When a substitutional C impurity at the O site in strontium hafnium cobalt oxide Sr₂HfCoO₆ (I4/mmm, tetragonal) (1 in 18) is calculated with GGA-PBEsol, the density of states within about 0.4 eV of the Fermi energy is 0.369 states/eV per atom, the spin polarization near the Fermi level is -43.82 %, the net spin magnetic moment per cell is 1.004 μB and the largest local spin magnetic moment μ_spin is 0.442 μB.
When Ta substituting for W (site 2 of 3) in W3ReS2Se6 (Pm) (1 in 6) is calculated with LDA, the density of states within about 0.4 eV of the Fermi energy is 0.281 states/eV per atom.
We ran r²SCAN on Pd₁₅SiAl₁₆ (Fm3̄m, cubic) and found that its density of states within about 0.4 eV of the Fermi energy is 0.278 states/eV per atom.
We ran HSE06 on HfPd₃ intermetallic (R3̄m, rhombohedral) and found that its density of states within about 0.4 eV of the Fermi energy is 0.172 states/eV per atom.
We ran GGA-PBEsol on Ca₈PdAu₅ intermetallic (I4̄, tetragonal) and found that its density of states within about 0.4 eV of the Fermi energy is 0.513 states/eV per atom.
When YNi4SnAl2 (C2/m) is calculated with r²SCAN, the density of states within about 0.4 eV of the Fermi energy is 0.624 states/eV per atom.
We ran HSE06 on a neutral native Y interstitial in lanthanum yttrium sulfide La₆YS₈ (I4/mmm, tetragonal) (30-atom cell) and found that its density of states within about 0.4 eV of the Fermi energy is 0.404 states/eV per atom.
When Sr7Ag3 (P63mc) is calculated with optPBE-vdW, the density of states within about 0.4 eV of the Fermi energy is 0.878 states/eV per atom.
In experiments on CoPd (phase not stated), the ordered moment is 2 μB (for Co, neutron diffraction). We ran HSE06 on CoPd (P3m1) (remark: doubtful: the run may have ended in a false, metastable or unconverged electronic or spin state) and found that its density of states within about 0.4 eV of the Fermi energy is 0.441 states/eV per atom, its spin polarization near the Fermi level is -41.24 % and its largest local spin magnetic moment μ_spin is 2.351 μB.
We ran GGA-PBEsol on Pd2Au5Hg2 (C2/m) and found that its density of states within about 0.4 eV of the Fermi energy is 0.335 states/eV per atom.
When a neutral missing S atom (site 1 of 2) in In₃Se₂S₂ (R3m, rhombohedral) (28-atom cell) is calculated with r²SCAN+rVV10, the density of states within about 0.4 eV of the Fermi energy is 0.220 states/eV per atom.
When ReMo₃S₅Se₃ (Cm, monoclinic) is calculated with GFN1-xTB (tight binding) (remark: doubtful: it relaxed to a cell whose proportions differ from the given one's by over 8%), the density of states within about 0.4 eV of the Fermi energy is 0.317 states/eV per atom.